Calculated properties

Within transition-state theory on HSE06-D3(BJ)//r2SCAN+rVV10 with a CCSD(T) cluster correction, the etch step (*O)2SiF2 + Cl(g) → (*O)SiClF2 + *O• (Cl• breaking the Si-O back bond, from the Si side) on amorphous SiO2 with 4.1 F per nm² (at a site where one Si atom starts bonded to F at 1.56, F at 1.58, O at 1.60, O at 1.61 Å, 1.45 nm² cell) (remark: this method missed its lab check on barriers; a lower path may exist; one patch of a glass that a learned potential made; one site of one small amorphous model; semilocal DFT tends to lower or remove radicals' barriers; the surface is metastable, as it has a lower form) is found to have a log10 of the rate constant (s⁻¹) from the adsorbed state at 25 °C of -24.9 and a log10 of the rate constant (s⁻¹) from the adsorbed state at 250 °C of -8.9.